We ran DFT (PBE) on CoAgAl(11-20) (space group No. 156) (7.0 Å film) and found that its DOS near EF (about ±0.2 eV) is 0.754 states/eV per atom, its spin polarisation of the electronic states near the Fermi level is -33.66 % and its maximum site-projected spin moment is 1.547 μ_B.
When a 2D form of ReSSe (space group No. 164) (1 layer) is calculated with PBE+D3(BJ), the DOS near EF (about ±0.2 eV) is 0.553 states/eV per atom.
When a sheet of PtSeTe (space group P3m1) (2 layers) is calculated with rev-vdW-DF2, the DOS near EF (about ±0.2 eV) is 0.245 states/eV per atom.
When the (110) surface of MgZnSe2 (space group P4/mmm) (8.2 Å film) is calculated with DFT (PBEsol), the DOS near EF (about ±0.2 eV) is 0.115 states/eV per atom.